Calculated properties

| Formula | Symmetry | System | Functional | Remark | Result |
|---|---|---|---|---|---|
| orthorhombic Al₃Co₄Ga | Pmmm | Fe-for-Al substitution (site 2 of 2), 1 of 12 replaced | DFT (PBEsol) | - | ΔE_sub 1.39 eV |
| monoclinic AgGaP₂S₂Se₄ | C2 | - | DFT-LDA | - | directional harmonic mean hole mass ⟨1/mh*⟩⁻¹ 0.950 m_e; median ħω of optical transitions 4.207 eV |
| hexagonal AlCo₃Hf₂ (10-10) surface | P6₃/mmc | 8.7 Å thick film | HSE06 hybrid DFT | - | theoretical band-gap energy 0.00 eV |
| orthorhombic ditantalum silicide | Pnma | - | DFT (PBEsol) | - | N(E) within ~0.4 eV of EF 0.366 states/eV per atom |
| cubic AlRu₂W | Fm-3m | - | SG4 | - | N(E) within ~0.4 eV of EF 1.032 states/eV per atom |
| orthorhombic Ga₃In₅ | Fmmm | - | HSE06 hybrid DFT | - | N(E) within ~0.4 eV of EF 0.396 states/eV per atom |
| trigonal Hf₄Se₁₀Ta | P-3m1 | neutral Hf on the Se site (site 3 of 5), 45-atom host supercell | rVV10 | - | N(E) within ~0.4 eV of EF 0.410 states/eV per atom |
| monoclinic Cd₂SSe₅Te₂Zn₆ | Cm | - | r2SCAN meta-GGA | - | formation energy per atom -0.73 eV atom⁻¹ |
| Ag4HgGe2S7 | Cc | Au substituting for Ag (site 2 of 4), 1 in 8 | r2SCAN meta-GGA | - | a-axis lattice constant 17.53 Å; lattice parameter b 6.851 Å; cell parameter along the c axis 10.60 Å; atomic volume change ΔΩ/Ω0 0.081 % |
| orthorhombic CdMg₃O₄ | Pmn2₁ | Sb-for-Mg substitution (site 1 of 2), 1 of 12 replaced | DFT (PBEsol) | - | ΔE_sub 4.98 eV |
| cubic AlCuRhSc (110) surface | F-43m | 8.7 Å thick film | HSE06 hybrid DFT | - | theoretical band-gap energy 0.00 eV |
| orthorhombic MoV₃ (001) surface | Cmcm | 4.3 Å thick film | DFT-LDA | - | N(E) within ~0.2 eV of EF 1.598 states/eV per atom |
| monoclinic AgAl₅Co₂Cu₂ | Cm | - | r²SCAN+SOC | doubtful: the average over energy may be far from the value at the Fermi level itself, and can even change the other way | N(E) within ~0.4 eV of EF 0.366 states/eV per atom |
| triclinic OPb₂Ti₃V₃ | P1 | - | r2SCAN meta-GGA | - | atomic volume 15.5 Å3/atom |
| tetragonal MgPd₅Zn₂ (100) surface | I4/mmm | 10.2 Å thick film | HSE06 hybrid DFT | doubtful: it includes the strain energy of another functional's geometry | E_surf 1.35 J/m^2 |
| monoclinic C₄HfMoZr₂ | C2/m | - | DFT (PBEsol) | - | bulk elastic modulus 269 GPa |
| hexagonal CaGaGeRh₃ | P-6m2 | neutral Ga on the Ge site, 36-atom supercell, elemental reference states | BLYP | doubtful: it includes the strain energy of another functional's geometry | E_form -0.02 eV |
| Sr2Pd3Ge | R-3m | - | optB88-vdW | - | N(E) within ~0.4 eV of EF 0.432 states/eV per atom |
| monoclinic Ag₂Pt₄SSe₇ | C2 | dopants far apart | TM | doubtful: it includes the strain energy of another functional's geometry | defect–defect interaction energy (negative if attractive) 0.043 eV |
| cubic neptunium dodecaboride | Fm-3m | - | CHGNet 0.3.0 (machine-learned potential) | - | atomic volume 7.8 Å3/atom |
| tetragonal Mg₄NiRh | P4/mmm | - | HSE06 hybrid DFT | - | N(E) within ~0.4 eV of EF 0.324 states/eV per atom |
| trigonal Ba₃O₉Ru₂Sc | P-3m1 | - | WC | - | N(E) within ~0.4 eV of EF 0.521 states/eV per atom; highest spin magnetic moment among all atomic sites 1.031 μB |
| hexagonal CuNbSe₂ | P6₃mc | neutral interstitial H, 32-atom host supercell | DFT (PBEsol) | - | N(E) within ~0.4 eV of EF 0.244 states/eV per atom |
| trigonal Ge₆SiSn | P3m1 | As-for-Ge substitution (site 8 of 12), 1 of 36 replaced | HSE06 hybrid DFT | - | theoretical energy separation between the highest filled and lowest empty states 0.000 eV |